First-principles data

When a neutral S vacancy (V(S)) (site 2 of 3) in HfZrS3Se [P3m1] (supercell of 24 atoms) is calculated with DFT (PBE), the maximum site-projected spin moment is 0.000 μB.